Calculated properties

When an O atom (bonded to 2 Ga; 3.95 Å from the defect) at interstitial H (charge -1; as a hydroxyl; nearest metals Ga at 2.4 Å, Ga at 2.5 Å, Ga at 2.5 Å, Ga at 2.7 Å and Ga at 2.8 Å) in amorphous In-Ga oxide (In:Ga = 1:5) is calculated with HSE06 on r2SCAN geometries (remark: such values missed their lab check; a learned potential made the glass; metals trap two of the electrons, and in HSE06 such forms are almost never as stable as charge +1), the quadrupole coupling C_Q of ¹⁷O is -6.31 MHz. When an O atom (neighbours Ga at 1.90 Å (which has 4 O), Ga at 1.93 Å (4 O), Zn at 2.04 Å (4 O), In at 2.33 Å (5 O); 3.16 Å from the defect) at an O vacancy (charge 0; the missing O was bonded to 2 In and 2 Zn; nearest metals In at 1.5 Å, Zn at 1.8 Å, Zn at 2.2 Å, Ga at 3.0 Å and In at 3.1 Å) in amorphous In-Ga-Zn oxide (In:Ga:Zn = 1:1:4) is calculated with HSE06 on r2SCAN geometries (remark: such values missed their lab check; a learned potential made the glass), the quadrupole coupling C_Q of ¹⁷O is -2.88 MHz and the field-gradient asymmetry η is 0.84. We ran HSE06 on r2SCAN geometries on an O atom (bonded to 5 Zn; 3.83 Å from the defect) at an O vacancy holding one H (charge -1; as H on metal; the missing O was bonded to 4 Zn; nearest metals Zn at 1.6 Å, Zn at 1.8 Å, Zn at 1.8 Å, Zn at 2.5 Å and Zn at 3.4 Å) in a-GaZnO (Ga:Zn = 1:5) (remark: such values missed their lab check; a learned potential made the glass; metals trap two of the electrons, and in HSE06 such forms are almost never as stable as charge +1) and found that its quadrupole coupling C_Q of ¹⁷O is -1.89 MHz. We ran HSE06 on r2SCAN geometries on an O atom (bonded to 2 In and 1 Zn; 3.34 Å from the defect) at two interstitial H from a split H2 (charge 0; as one H on metal and a hydroxyl; the metals nearest to either H are Zn at 1.7 Å, Zn at 1.7 Å, Zn at 2.3 Å, Zn at 2.4 Å and Zn at 2.6 Å) in a-InZnO (In:Zn = 1:5) (remark: such values missed their lab check; a learned potential made the glass; the sign means little, as η is near 1) and found that its quadrupole coupling C_Q of ¹⁷O is 3.80 MHz. We ran HSE06 on r2SCAN geometries on an O atom (bonded to 2 In and 1 Ga; 3.06 Å from the defect) at interstitial H (charge +1; as a hydroxyl; nearest metals Ga at 2.5 Å, In at 2.7 Å, In at 2.8 Å, Ga at 3.1 Å and In at 3.1 Å) in a-InGaO (In:Ga = 2:1) (remark: such values missed their lab check; a learned potential made the glass; includes a lasting rearrangement of the glass) and found that its quadrupole coupling C_Q of ¹⁷O is 4.82 MHz. We ran HSE06 on r2SCAN geometries on an O atom (bonded to 2 In and 1 Ga; 3.79 Å from the defect) at interstitial H (charge -1; as H on metal; nearest metals Zn at 1.8 Å, In at 1.8 Å, Zn at 3.2 Å, Ga at 3.4 Å and Ga at 3.7 Å) in amorphous In-Ga-Zn oxide (In:Ga:Zn = 4:1:1) (remark: such values missed their lab check; a learned potential made the glass; usually not the lowest form at this charge; includes a lasting rearrangement of the glass) and found that its quadrupole coupling C_Q of ¹⁷O is 4.32 MHz. When an O atom (bonded to 2 In and 2 Zn at 1.95 to 2.16 Å) in amorphous mixed oxide of indium, gallium and zinc in the atomic proportions 5:1:6 (no defects, quench #5) is calculated with r²SCAN (remark: such values missed their lab check; a learned potential made the glass), the quadrupole coupling C_Q of ¹⁷O is 0.76 MHz and the field-gradient asymmetry η is 0.75. We ran r²SCAN on an O atom (bonded to 3 In and 1 Ga; 3.02 Å from the defect) at an O vacancy holding one H (charge -1; as H on metal; the missing O was bonded to 4 In; nearest metals In at 2.2 Å, In at 2.3 Å, In at 2.5 Å, In at 2.6 Å and Ga at 3.5 Å) in amorphous In-Ga-Zn oxide (In:Ga:Zn = 3:1:1) (remark: such values missed their lab check; a learned potential made the glass; it may ionize in a larger cell; metals trap two of the electrons, and in HSE06 such forms are almost never as stable as charge +1; the sign means little, as η is near 1) and found that its quadrupole coupling C_Q of ¹⁷O is 0.82 MHz and its field-gradient asymmetry η is 0.92. When an O atom (bonded to 2 In and 2 Zn at 1.95 to 2.28 Å) in a-InZnO (In:Zn = 1:2) (no defects, quench #7) is calculated with HSE06 on r2SCAN geometries (remark: such values missed their lab check; a learned potential made the glass; the sign means little, as η is near 1), the quadrupole coupling C_Q of ¹⁷O is -3.14 MHz. We ran HSE06 on r2SCAN geometries on an O atom (bonded to 3 Ga at 1.80 to 1.95 Å) in a-GaZnO (Ga:Zn = 5:1) (no defects, quench #7) (remark: such values missed their lab check; a learned potential made the glass) and found that its quadrupole coupling C_Q of ¹⁷O is 5.47 MHz. When an O atom (bonded to 3 In and 1 Zn; 3.47 Å from the defect) at an O vacancy (charge 0; the missing O was bonded to 1 Ga and 3 Zn; nearest metals Zn at 1.2 Å, Ga at 1.9 Å, Zn at 2.3 Å, Zn at 2.6 Å and Zn at 3.6 Å) in amorphous In-Ga-Zn oxide (In:Ga:Zn = 2:1:2) is calculated with HSE06 on r2SCAN geometries (remark: such values missed their lab check; a learned potential made the glass), the quadrupole coupling C_Q of ¹⁷O is -2.18 MHz. When an O atom (neighbours Ga at 1.86 Å (which has 4 O), Ga at 1.92 Å (4 O), In at 2.12 Å (5 O); 2.67 Å from the defect) at an O vacancy holding one H (charge +1; as H on metal; the missing O was bonded to 2 In, 1 Ga and 1 Zn; nearest metals In at 2.0 Å, Zn at 2.1 Å, In at 2.4 Å, Ga at 3.0 Å and Ga at 3.3 Å) in amorphous mixed oxide of indium, gallium and zinc in the atomic proportions 1:3:2 is calculated with LAK on r2SCAN geometries (remark: such values missed their lab check; a learned potential made the glass), the quadrupole coupling C_Q of ¹⁷O is 4.21 MHz and the field-gradient asymmetry η is 0.32. When an O atom (bonded to 3 In at 2.06 to 2.16 Å) in a-InZnO (In:Zn = 5:1) (no defects, quench #4) is calculated with HSE06 on r2SCAN geometries (remark: such values missed their lab check; a learned potential made the glass), the quadrupole coupling C_Q of ¹⁷O is 5.12 MHz. When an O atom (bonded to 4 Zn; 3.47 Å from the defect) at an O vacancy (charge 0; the missing O was bonded to 1 Ga and 2 Zn; nearest metals Ga at 1.4 Å, Zn at 1.5 Å, Zn at 2.1 Å, Zn at 3.1 Å and In at 3.5 Å) in amorphous In-Ga-Zn oxide (In:Ga:Zn = 2:1:3) is calculated with HSE06 on r2SCAN geometries (remark: such values missed their lab check; a learned potential made the glass), the quadrupole coupling C_Q of ¹⁷O is 3.36 MHz. We ran HSE06 on r2SCAN geometries on an O atom (bonded to 2 In and 1 Ga; 3.17 Å from the defect) at an O vacancy with one H 2.1 Å away (charge -1; as H on metal; the missing O was bonded to 1 In and 2 Ga; the metals nearest to the vacant site are Ga at 1.4 Å, In at 1.7 Å, Ga at 2.5 Å, Ga at 3.4 Å and Ga at 3.4 Å) in a-InGaO (In:Ga = 1:1) (remark: such values missed their lab check; a learned potential made the glass; the structure isn't a minimum in HSE06; metals trap two of the electrons, and in HSE06 such forms are almost never as stable as charge +1) and found that its quadrupole coupling C_Q of ¹⁷O is 5.24 MHz. We ran LAK on r2SCAN geometries on an O atom (bonded to 2 In and 1 Ga; 3.44 Å from the defect) at an O vacancy holding one H (charge -1; as H on metal; the missing O was bonded to 2 Ga; nearest metals Ga at 1.4 Å, Ga at 1.7 Å, Ga at 2.6 Å, In at 2.9 Å and In at 3.5 Å) in amorphous In-Ga oxide (In:Ga = 1:2) (remark: such values missed their lab check; a learned potential made the glass; metals trap two of the electrons, and in HSE06 such forms are almost never as stable as charge +1) and found that its quadrupole coupling C_Q of ¹⁷O is 3.35 MHz. When an O atom (bonded to 2 In and 1 Ga; 2.83 Å from the defect) at an O vacancy holding one H (charge +1; as H on metal; the missing O was bonded to 1 In, 2 Ga and 1 Zn; nearest metals Ga at 2.0 Å, Zn at 2.1 Å, In at 2.3 Å, Ga at 2.4 Å and Ga at 3.4 Å) in amorphous mixed oxide of indium, gallium and zinc in the atomic proportions 2:3:1 is calculated with HSE06 on r2SCAN geometries (remark: such values missed their lab check; a learned potential made the glass; includes a lasting rearrangement of the glass), the quadrupole coupling C_Q of ¹⁷O is 4.75 MHz. We ran HSE06 on r2SCAN geometries on an O atom (bonded to 1 In, 1 Ga and 1 Zn; 2.72 Å from the defect) at an O vacancy holding one H (charge +1; as H on metal; the missing O was bonded to 1 In and 2 Ga; nearest metals Ga at 2.0 Å, In at 2.1 Å, Ga at 2.2 Å, Ga at 3.1 Å and In at 3.6 Å) in amorphous In-Ga-Zn oxide (In:Ga:Zn = 1:4:1) (remark: such values missed their lab check; a learned potential made the glass) and found that its quadrupole coupling C_Q of ¹⁷O is 6.00 MHz. When an O atom (bonded to 3 In and 1 Zn; 3.68 Å from the defect) at an O vacancy holding one H (charge +1; as H on metal; the missing O was bonded to 4 In; nearest metals In at 2.0 Å, In at 2.0 Å, In at 2.3 Å, In at 3.6 Å and In at 3.6 Å) in amorphous In-Ga-Zn oxide (In:Ga:Zn = 5:1:3) is calculated with HSE06 on r2SCAN geometries (remark: such values missed their lab check; a learned potential made the glass), the quadrupole coupling C_Q of ¹⁷O is 1.50 MHz. When an O atom (bonded to 3 In; 2.87 Å from the defect) at two interstitial H from a split H2 (charge 0; as one H on metal and a hydroxyl; the metals nearest to either H are In at 1.9 Å, In at 2.1 Å, In at 2.6 Å, In at 2.6 Å and In at 3.1 Å) in amorphous In2O3 is calculated with LAK on r2SCAN geometries (remark: such values missed their lab check; a learned potential made the glass; includes a lasting rearrangement of the glass), the quadrupole coupling C_Q of ¹⁷O is 4.98 MHz. We ran r²SCAN on an O atom (bonded to 2 In and 1 Ga at 1.80 to 2.18 Å) in amorphous mixed oxide of indium, gallium and zinc in the atomic proportions 3:2:1 (no defects, quench #8) (remark: such values missed their lab check; a learned potential made the glass) and found that its quadrupole coupling C_Q of ¹⁷O is 5.28 MHz and its field-gradient asymmetry η is 0.54. We ran r²SCAN on an O atom (bonded to 3 In and 1 Zn; 3.00 Å from the defect) at an O vacancy (charge +2; the missing O was bonded to 4 Zn; nearest metals Zn at 1.9 Å, Zn at 2.2 Å, Zn at 2.4 Å, Zn at 2.7 Å and Zn at 2.9 Å) in amorphous mixed oxide of indium, gallium and zinc in the atomic proportions 1:1:2 (remark: such values missed their lab check; a learned potential made the glass) and found that its quadrupole coupling C_Q of ¹⁷O is 0.92 MHz and its field-gradient asymmetry η is 0.70. When an O atom (bonded to 2 Ga and 1 Zn; 3.93 Å from the defect) at interstitial H (charge -1; as a hydroxyl; nearest metals Zn at 2.4 Å, Ga at 2.4 Å, Ga at 2.4 Å, Zn at 2.5 Å and Ga at 2.6 Å) in a-GaZnO (Ga:Zn = 2:1) is calculated with LAK on r2SCAN geometries (remark: such values missed their lab check; a learned potential made the glass; metals trap two of the electrons; includes a lasting rearrangement of the glass), the quadrupole coupling C_Q of ¹⁷O is -4.94 MHz. We ran LAK on r2SCAN geometries on an O atom (bonded to 2 Ga and 1 Zn; 2.01 Å from the defect) at interstitial H (charge +1; as a hydroxyl; nearest metals Zn at 2.4 Å, Zn at 2.5 Å, Zn at 2.5 Å, Ga at 3.0 Å and Zn at 3.0 Å) in amorphous Ga-Zn oxide (Ga:Zn = 1:1) (remark: such values missed their lab check; a learned potential made the glass) and found that its quadrupole coupling C_Q of ¹⁷O is -3.34 MHz. When an O atom (bonded to 1 In and 3 Zn; 2.70 Å from the defect) at an O vacancy holding one H (charge +1; as H on metal; the missing O was bonded to 3 In and 1 Zn; nearest metals In at 2.2 Å, In at 2.5 Å, Zn at 2.5 Å, In at 2.5 Å and In at 3.0 Å) in amorphous In-Ga-Zn oxide (In:Ga:Zn = 1:3:6) is calculated with HSE06 on r2SCAN geometries (remark: such values missed their lab check; a learned potential made the glass), the quadrupole coupling C_Q of ¹⁷O is -2.46 MHz. We ran r²SCAN on an O atom (bonded to 2 In and 2 Zn at 1.94 to 2.17 Å) in a-InZnO (In:Zn = 2:1) (no defects, quench #8) (remark: such values missed their lab check; a learned potential made the glass) and found that its quadrupole coupling C_Q of ¹⁷O is 2.19 MHz and its field-gradient asymmetry η is 0.17. We ran LAK on r2SCAN geometries on an O atom (bonded to 2 In and 1 Ga; 3.68 Å from the defect) at an O vacancy holding one H (charge -1; as H on metal; the missing O was bonded to 3 In and 1 Ga; nearest metals In at 1.8 Å, Ga at 1.9 Å, In at 2.4 Å, In at 2.8 Å and In at 3.4 Å) in amorphous mixed oxide of indium, gallium and zinc in the atomic proportions 10:1:1 (remark: such values missed their lab check; a learned potential made the glass; it may ionize in a larger cell; metals trap two of the electrons, and in HSE06 such forms are almost never as stable as charge +1) and found that its quadrupole coupling C_Q of ¹⁷O is 4.97 MHz. When an O atom (bonded to 3 In and 1 Ga; 3.24 Å from the defect) at interstitial H (charge +1; as a hydroxyl; nearest metals Ga at 2.3 Å, In at 2.7 Å, In at 2.7 Å, In at 2.9 Å and In at 2.9 Å) in amorphous mixed oxide of indium, gallium and zinc in the atomic proportions 3:1:2 is calculated with HSE06 on r2SCAN geometries (remark: such values missed their lab check; a learned potential made the glass; includes a lasting rearrangement of the glass), the quadrupole coupling C_Q of ¹⁷O is 2.63 MHz. We ran HSE06 on r2SCAN geometries on an O atom (bonded to 2 In, 1 Ga and 1 Zn; 2.95 Å from the defect) at an O vacancy holding one H (charge +1; as H on metal; the missing O was bonded to 1 In, 1 Ga and 1 Zn; nearest metals Zn at 2.0 Å, Ga at 2.0 Å, In at 2.9 Å, Ga at 3.1 Å and Ga at 3.2 Å) in amorphous mixed oxide of indium, gallium and zinc in the atomic proportions 1:2:1 (remark: such values missed their lab check; a learned potential made the glass) and found that its quadrupole coupling C_Q of ¹⁷O is 4.93 MHz. When an O atom (bonded to 2 In and 1 Zn; 3.66 Å from the defect) at an O vacancy with one H 2.3 Å away (charge -1; as H on metal; the missing O was bonded to 3 In and 1 Ga; the metals nearest to the vacant site are In at 1.9 Å, In at 1.9 Å, Ga at 2.1 Å, In at 2.6 Å and Ga at 3.6 Å) in a-InGaZnO4 is calculated with r²SCAN (remark: such values missed their lab check; a learned potential made the glass; it may ionize in a larger cell; metals trap two of the electrons, and in HSE06 such forms are almost never as stable as charge +1), the quadrupole coupling C_Q of ¹⁷O is 3.77 MHz and the field-gradient asymmetry η is 0.86. We ran LAK on r2SCAN geometries on an O atom (bonded to 2 Ga; to 1 In and 2 Ga without the defect; 2.58 Å from the defect) at an O vacancy with one H 3.7 Å away (charge -1; as H on metal; the missing O was bonded to 1 In, 1 Ga and 1 Zn; the metals nearest to the vacant site are In at 2.2 Å, In at 2.6 Å, Ga at 3.3 Å, Zn at 3.6 Å and Ga at 3.8 Å) in amorphous mixed oxide of indium, gallium and zinc in the atomic proportions 2:1:1 (remark: such values missed their lab check; a learned potential made the glass; it may ionize in a larger cell; metals trap two of the electrons, and in HSE06 such forms are almost never as stable as charge +1; includes a lasting rearrangement of the glass) and found that its quadrupole coupling C_Q of ¹⁷O is 3.95 MHz. We ran HSE06 on r2SCAN geometries on an O atom (bonded to 1 Ga and 2 Zn; 3.19 Å from the defect) at an O vacancy holding one H (charge +1; as H on metal; the missing O was bonded to 1 Ga and 2 Zn; nearest metals Ga at 1.7 Å, Zn at 2.0 Å, Zn at 2.1 Å, Ga at 3.0 Å and Zn at 3.4 Å) in a-GaZnO (Ga:Zn = 1:2) (remark: such values missed their lab check; a learned potential made the glass) and found that its quadrupole coupling C_Q of ¹⁷O is -3.74 MHz.